First-principles data

Calculations on the reaction CH3C(C)C(C)CH3* → CH3C(C)CCH3* + C* on Ru(0001) with r2SCAN+rVV10//rev-vdW-DF2 (remark: the same calculation in rev-vdW-DF2 missed its lab check) yield an activation barrier from the adsorbed reactant of 1.28 eV. With optB88-vdW//rev-vdW-DF2, we obtain for the formation of SiH* and hfac* from SiHOC(CF3)(CHC(CF3)(O))* on the (211) facet of Rh (hfac: hexafluoroacetylacetonate) (remark: the same calculation in rev-vdW-DF2 missed its lab check; a lower path, on which other bonds change too, may exist; the saddle is mainly another motion than the bond's breaking) an activation barrier from the adsorbed reactant of 1.06 eV. With r2SCAN+rVV10//rev-vdW-DF2, we obtain for the reaction MoO2Br2* → MoO2Br* + Br* on Mo(110) (remark: the same calculation in rev-vdW-DF2 missed its lab check; it probably has a faster way to split) an activation barrier from the adsorbed reactant of 0.30 eV and an energy of the transition state relative to the gas-phase reactant of -5.75 eV. With rev-vdW-DF2, we obtain for the reaction EtCpH* → (EtCp)* + H* on Ni(111) (EtCpH: 1-ethylcyclopentadiene) (remark: this method missed its lab check) an activation barrier from the adsorbed reactant of 0.27 eV and an energy of the transition state relative to the gas-phase reactant of -1.52 eV. With rev-vdW-DF2, we obtain for the reaction CCHCHCCCH2CH2CO* → CH2CH2CCCHCHC* + CO* on Ir(211) (remark: this method missed its lab check) an activation barrier from the adsorbed reactant of 0.82 eV. With rev-vdW-DF2, we obtain for *SiH2 → *SiH + *H on the Co/Si-terminated CoSi(100) facet (remark: this method missed its lab check; the top lies below the separated reactants or products) an activation barrier from the adsorbed reactant of 0.19 eV. Calculations on H transfer from adsorbed CH2OH to the Ni/Si-terminated NiSi(010) surface (unit cell with b < a < c) to give CHOH* and H* with rev-vdW-DF2 (remark: this method missed its lab check) yield an activation barrier from the adsorbed reactant of 1.26 eV. Calculations on the reaction Ti(NH3)I3* → TiI3* + NH3* on N/Ti-terminated TiN(100) with optB88-vdW//rev-vdW-DF2 (remark: the same calculation in rev-vdW-DF2 missed its lab check; the saddle has no imaginary mode on a rigid slab) yield an activation barrier from the adsorbed reactant of 0.41 eV. With RPBE//rev-vdW-DF2, we obtain for the elementary step CC(O)O* + * → CO2* + C* on Cu(111) an activation barrier from the adsorbed reactant of 0.69 eV. With optB88-vdW//rev-vdW-DF2, we obtain for the reaction SiClI2* → SiI2* + Cl* on Si-terminated NiSi2(111) (remark: the same calculation in rev-vdW-DF2 missed its lab check; a reactant or product has no intact minimum) an activation barrier from the adsorbed reactant of 0.72 eV. With rev-vdW-DF2, we obtain for the splitting of cyclo[CH(SiH)CHCHCHCH] into cyclo[CH(Si)CHCHCHCH] and atomic hydrogen on silicon-terminated IrSi(011) (all species adsorbed, axes b < a < c) (remark: this method missed its lab check) an activation barrier from the adsorbed reactant of 0.29 eV. Calculations on the reaction MoCl* → Mo* + Cl* on Si-terminated Mo3Si(110) with RPBE//rev-vdW-DF2 yield an activation barrier from the adsorbed reactant of 1.15 eV.